Simulation summary

dissociation of Ru(CH3CH(CH2)CH3)Cl(CO)3* into RuCl(CO)3* and CH3CH(CH2)CH3* on Al/Ru-terminated RuAl(110) by optB88-vdW//rev-vdW-DF2 (remark: this method puts whole depositions too far uphill; a ligand is bound by another atom than usual) -> ΔEr (each adsorbed species calculated separately) -0.19 eV
Al3 Nb1 (space group #139), B hopping between interstitial positions by RPBE on rescaled r2SCAN geometries (remark: not checked against measurements) -> diffusion barrier in the (001) plane without zero-point correction 2.17 eV, diffusion barrier in the (001) plane with r2SCAN zero-point correction 2.11 eV
β-Si3N4 (space group #176), Ge_{Si}–B_{Si} center, charge 0, spin 1/2, about Cs symmetry, nucleus: Si with 4 N at 1.72 to 1.74 Å, 3.5 Å from the atom with the most spin, mean of 2 alike by hybrid DFT (HSE06) (remark: the isotropic part lacks core polarization) -> ²⁹Si isotropic hyperfine coupling constant 3.84 MHz, ²⁹Si anisotropic hyperfine parameter b (with A∥ = a + 2b) -0.41 MHz
Ru1 Si1 (space group #221), Ti diffusion via vacancies, replacing ruthenium, with a ruthenium-site vacancy as its partner by DFT (r2SCAN) (remark: not checked against measurements) -> solute–vacancy binding energy (positive = attractive) 0.11 eV
*Ta(CH<sub>3</sub>O)<sub>4</sub>N + *H → *Ta(CH<sub>3</sub>O)<sub>3</sub>N + *CH<sub>3</sub>OH step over N-terminated ε-phase TaN(10-11) by r2SCAN+rVV10//rev-vdW-DF2 (remark: this method puts whole depositions too far uphill) -> ΔEr (each adsorbed species calculated separately) 0.69 eV
P at the fcc Cu Σ9 (114)[1-10] symmetric tilt GB, Cu substitutional site, 3.0 Å off the boundary plane, 1 solute/1.08 nm² by DFT (r2SCAN) (remark: this method missed its lab check) -> segregation energy from substitutional solution in bulk copper (negative when the solute is bound) -0.20 eV
Ge(111) with one H on every top Ge atom after H→F exchange of 7.2 per nm², surface area of 1.25 nm² per cell by r2SCAN+rVV10 (remark: this method missed its lab check on level shifts) -> shift of the vacuum level from the unmodified surface, relative to the potential deep in the slab 2.83 eV
second transition structure in the aqueous cleavage of the silicon-silicon bond of SiH(SiH3)2-SiH3 (a cluster model of silicon) by OH⁻, 2 further explicit waters, etchant at 1 mol/L, associative path; at this point: Si-Si breaks by B3LYP-D4/C-PCM -> length of the Si–Si bond to the leaving group 2.793 Å, absolute value of the imaginary frequency 61 cm⁻¹